Calculated properties

Sn2OF5 (space group C2/m), (001) surface by r2SCAN+rVV10 => VBM depth below vacuum 6.90 eV
tetragonal TlSe (space group No. 140), (110) surface by r2SCAN+rVV10 => VBM depth below vacuum 4.50 eV